Calculated properties

formula	case	theory	RPA-corrected nickel vacancy formation energy [eV]
rock-salt NiO	neutral vacant Ni site (Vac_{Ni})	r²SCAN+U with the RPA's correction	3.31